formula  symmetry  system  theory  remark  substitution energy [eV]
rhombohedral ordered Cd₀.₅Zn₀.₅SnO₃  R3  aluminum atom occupying a cadmium lattice site (AlCd), 1 in 4  DFT (LDA)  doubtful  -3.1
Cd3ZnSe4  P3m1  In substituting for Cd (site 1 of 3), 1 in 12  DFT-PBE  doubtful: it includes the strain energy of another functional's geometry  0.7
4H-CdI₂  P6₃mc  selenium atom occupying an iodine lattice site (SeI) (site 1 of 2), 1 in 16  PBE+D3  doubtful: it includes the strain energy of another functional's geometry  2.0
NbWSSe3  P3m1  Mo substituting for W, 1 in 4  PBE+D3(BJ)  -  -0.4